DFT results

Formula & Symmetry & System & Method & Result \\
\hline
Ru$_{2}$Al$_{3}$ & I4/mmm, No. 139 & Cl interstitial migration, highest saddle point along the three-dimensional migration path, Cl adjacent to 4 Al and 2 Ru & DFT (r2SCAN) & nearest Cl–Al separation 2.10 Å; nearest Cl–Ru separation 2.12 Å; shortest distance from Cl to any Al site of the undistorted host lattice 1.65 Å; jump length λ of the chlorine atom 1.72 Å \\
PtAl2 & Fm-3m & Cl trapped at a vacancy of Pt, Cl next to 8 Al & DFT (r2SCAN) & nearest Cl–Al separation 2.87 Å; off-centre distance of chlorine from the closest ideal platinum site (vacated) 0.00 Å \\